First-principles data

formula  case  method  remark  result
amorphous In-Zn oxide (In:Zn = 1:3)  Zn atom (bonded to 4 O at 1.90 to 2.05 Å) (the lower in coupling of 2 such), defect-free, quenched sample 6  LAK on r²SCAN geometries  such values missed their lab check; a learned potential made the glass  quadrupole coupling C_Q of ⁶⁷Zn 17.5 MHz
amorphous Ga-Zn oxide (Ga:Zn = 1:5)  Zn atom (bonded to 4 O; 3.65 Å from the defect) at interstitial H (charge -1; as H on metal; nearest metals Zn at 1.7 Å, Ga at 1.8 Å, Zn at 2.2 Å, Zn at 3.0 Å and Zn at 3.1 Å)  r²SCAN  such values missed their lab check; a learned potential made the glass; usually not the lowest form at this charge  quadrupole coupling C_Q of ⁶⁷Zn 25.0 MHz; field-gradient asymmetry η 0.50
amorphous gallium-zinc oxide (1:2 Ga:Zn)  Zn atom (bonded to 4 O at 1.92 to 2.01 Å), defect-free, melt-quenched sample 7  r²SCAN with semicore states  such values missed their lab check; a learned potential made the glass; the sign means little, as η is near 1  quadrupole coupling C_Q of ⁶⁷Zn -16.3 MHz
amorphous gallium-zinc oxide (5:1 Ga:Zn)  Zn atom (with a share of the trapped electrons; neighbours O at 2.00, 2.04 and 2.13 Å; nearest metal Ga at 2.60 Å; 1.6 Å from the defect) at an O vacancy (charge 0; the missing O was bonded to 1 Ga and 2 Zn; nearest metals Ga at 1.5 Å, Zn at 1.6 Å, Zn at 2.5 Å, Ga at 3.2 Å and Ga at 3.5 Å)  r²SCAN  such values missed their lab check; a learned potential made the glass  quadrupole coupling C_Q of ⁶⁷Zn -12.8 MHz; field-gradient asymmetry η 0.82
amorphous indium-zinc oxide (2:1 In:Zn)  Zn atom (bonded to 5 O; 3.78 Å from the defect) at interstitial H (charge +1; as a hydroxyl; nearest metals Zn at 2.3 Å, Zn at 2.4 Å, In at 2.7 Å, Zn at 2.9 Å and In at 2.9 Å)  r²SCAN  such values missed their lab check; a learned potential made the glass  quadrupole coupling C_Q of ⁶⁷Zn -18.5 MHz; field-gradient asymmetry η 0.80
amorphous In-Zn oxide (In:Zn = 1:5)  Zn atom (bonded to 4 O; to 5 O without the defect; 3.19 Å from the defect) at an O vacancy (charge 0; the missing O was bonded to 1 In and 3 Zn; nearest metals Zn at 1.7 Å, In at 1.8 Å, Zn at 2.1 Å, Zn at 2.2 Å and Zn at 3.2 Å)  LAK on r²SCAN geometries  such values missed their lab check; a learned potential made the glass; includes a lasting rearrangement of the glass  quadrupole coupling C_Q of ⁶⁷Zn 48.1 MHz
amorphous Ga-Zn oxide (Ga:Zn = 1:1)  Zn atom (bonded to 3 O and 1 H; to 4 O without the defect; 1.67 Å from the defect) at an O vacancy holding two H (charge 0; as two H on metals; the missing O was bonded to 2 Ga and 1 Zn; nearest metals Ga at 1.7 Å, Ga at 2.9 Å, Ga at 3.1 Å, Zn at 3.6 Å and Ga at 3.7 Å)  r²SCAN  such values missed their lab check; a learned potential made the glass; includes a lasting rearrangement of the glass  quadrupole coupling C_Q of ⁶⁷Zn 11.7 MHz; field-gradient asymmetry η 0.60
amorphous In-Ga-Zn oxide (In:Ga:Zn = 1:3:2)  Zn atom (bonded to 4 O; 3.93 Å from the defect) at an O vacancy holding two H (charge +2; as one H on metal and a hydroxyl; the missing O was bonded to 1 Ga and 3 Zn; nearest metals Zn at 1.8 Å, Zn at 1.9 Å, Ga at 2.2 Å, Zn at 2.9 Å and Ga at 3.3 Å)  HSE06 on r²SCAN geometries  such values missed their lab check; a learned potential made the glass  quadrupole coupling C_Q of ⁶⁷Zn -6.9 MHz